HgIn2Te4 (I-42m): theory against experiment

Lattice constant c: measured: 12.37 Å (defect stannite); 12.3 Å (defect stannite, 298 K) | calculated: revPBE 13.23 Å; rVV10 12.83 Å; revTPSS 12.73 Å; MS2 12.62 Å; B3LYP 13.22 Å; HSE06 12.84 Å; AM05 12.72 Å; LDA 12.38 Å; PBE 12.95 Å; SCAN 12.72 Å; PBE0 12.82 Å; optB88-vdW 12.78 Å; PBEsol 12.49 Å; r2SCAN 12.83 Å
Electronic dielectric constant: measured: 8.57 (defect stannite, single crystal, in the basal plane, 300 K, infrared reflectivity); 8.53 (defect stannite, single crystal, along c, 300 K, infrared reflectivity) | calculated: r2SCANh 8.82; LDA 13.2; revPBE 10.8; r2SCAN, on the r2SCAN+D4 structure 9.73; HSE06+D3 9.49; PBE 11.6; PBE+D3 12.5; r2SCAN+D3 9.78; PBE0 8.59; r2SCAN 9.58; PBEsol 12.6; r2SCAN+rVV10 with independent particles and HSE06's gap, on the r2SCAN+rVV10 structure 9.63; r2SCAN+rVV10 with independent particles and G0W0's gap, on the r2SCAN+rVV10 structure 9.31; r2SCAN, on the r2SCAN+rVV10 structure 9.85
C44: measured: 21.4 GPa (defect stannite, single crystal, 77 K, ultrasonic) | calculated: HSEsol 19.7 GPa; BLYP 12.1 GPa; MS2 17.7 GPa; SCAN 18.8 GPa; optB88-vdW 16.8 GPa; LDA 20.6 GPa; PBE0 17.8 GPa; BEEF-vdW 14.6 GPa; r2SCAN 17.66 GPa; PBEsol 18.3 GPa; revPBE 13 GPa; LAK 17.5 GPa; PBE 14.8 GPa; HSE06 17.4 GPa
C12: measured: 25.4 GPa (defect stannite, single crystal, ultrasonic pulse superposition) | calculated: PBEsol 25.91 GPa; PBE0 24.2 GPa; LDA 29.9 GPa; PBE+D3 27.4 GPa; optB86b-vdW 26.5 GPa; PET-OMAD-S (machine-learned potential) 24.65 GPa; r2SCAN0 27.1 GPa; HSE06 23.3 GPa; r2SCAN 25.32 GPa; LAK 23.7 GPa; rVV10 26.7 GPa; PBE 20.5 GPa; revPBE+D3 29.4 GPa; vdW-DF-cx 26.8 GPa
C11: measured: 43.1 GPa (defect stannite, single crystal, 77 K or room temperature, ultrasonic pulse superposition) | calculated: rVV10 39.5 GPa; HSE06 38 GPa; RPBE 27.3 GPa; PBEsol 41.2 GPa; r2SCAN 39.42 GPa; HSEsol 43.7 GPa; PBE0 39.1 GPa; WC 45.05 GPa; LDA 46.8 GPa; PBE 33.2 GPa; optB86b-vdW 40.2 GPa; rev-vdW-DF2 39.4 GPa; optB88-vdW 39 GPa; revTPSS 36.5 GPa
Band gap: measured: 0.9 eV (defect stannite, single crystal, 300 K, direct, E perpendicular to c, electroreflectance) | calculated: HSE06 1.20 eV; LAK, on the r2SCAN+rVV10 structure 1.06 eV; TASK, on the r2SCAN+rVV10 structure 1.41 eV; HSE06, changed by as much as spin-orbit coupling changes the semilocal one, on the r2SCAN+rVV10 structure 0.94 eV; RPBE 0.50 eV; LAK 0.84 eV; HLE17, on the r2SCAN+rVV10 structure 0.86 eV; GW (G0W0@PBE) 0.94 eV; QSGW, on the r2SCAN+rVV10 structure 1.56 eV; BLYP 0.29 eV; rVV10 0.17 eV; PBE 0.40 eV; GLLB-SC, on the r2SCAN+rVV10 structure 1.06 eV; G0W0@r2SCAN, plus r2SCAN's shift by spin-orbit coupling, on the r2SCAN+rVV10 structure 1.09 eV
C13: measured: 21.8 GPa (defect stannite, single crystal, 77 K, ultrasonic) | calculated: r2SCAN 18.9 GPa; PBE 14.8 GPa; r2SCAN+D4 20.7 GPa; r2SCAN+rVV10 22.3 GPa; B3LYP 13.8 GPa; r2SCAN+D3 21.3 GPa; AM05 15.3 GPa; HSE06 16.5 GPa; r2SCANh 19.5 GPa; LDA 24.2 GPa; PBEsol 20.21 GPa; vdW-DF2 15.6 GPa; revPBE+D3 23.8 GPa; PBE0 17.2 GPa
Lattice constant a: measured: 6.186 Å (defect stannite) | calculated: vdW-DF-cx 6.212 Å; LDA 6.107 Å; vdW-DF3-opt2 6.232 Å; AM05 6.225 Å; r2SCAN 6.266 Å; revPBE 6.405 Å; PBEsol 6.179 Å; PBE+D3 6.2 Å; HSE06 6.253 Å; PBE0 6.255 Å; PBE 6.319 Å; rVV10 6.321 Å; BLYP 6.505 Å; vdW-DF2 6.514 Å
Static dielectric constant: measured: 11.06 (defect stannite, single crystal, in the basal plane, 300 K, infrared reflectivity); 9.64 (defect stannite, single crystal, along c, 300 K, infrared reflectivity) | calculated: r2SCAN0 12.4; revPBE+D3 16.8; B3LYP 14.5; PBE0 13; PBEsol 16.9; r2SCAN+rVV10 14.4; PBE 16.8; r2SCAN+D3 14.3; revPBE 16.6; r2SCANh 13.4; RPBE 16.6; r2SCAN+D4 14.4; LDA 17.1; r2SCAN 14.4
C66: measured: 24.1 GPa (defect stannite, single crystal, 77 K, ultrasonic) | calculated: PBE0 25.3 GPa; HSE06 24.7 GPa; optB88-vdW 22.9 GPa; r2SCAN+D4 25.7 GPa; vdW-DF2 18.4 GPa; PBE 21.4 GPa; BLYP 18 GPa; PBEsol 24.7 GPa; MS2 23.8 GPa; r2SCAN 24.7 GPa; LAK 23.5 GPa; RPBE 18.8 GPa; LDA 27 GPa; r2SCAN+D3 26.1 GPa